Computed values

formula & case & method & remark & shortest P–Ni interatomic distance involving the solute [Å] & shortest P–Al interatomic distance involving the solute [Å] & shortest P–Ta interatomic distance involving the solute [Å] & Bader partial charge of the P impurity atom [e] & V$_{Vor}$(P solute) [Å3] \\
\hline
P substituting for Ni at the NiAl(110)/Ta-terminated WC-type TaN(0001) coincidence interface & most energetically favourable site, 1 impurity atom per 1.51 nm², cell matching 13:20, misorientation 16.1°, strain on TaN 1.5%/-0.6% & r²SCAN & an idealized interface, with no sites tried inside the TaN & 2.17 & 2.34 & 2.39 & -1.86 & 13.3 \\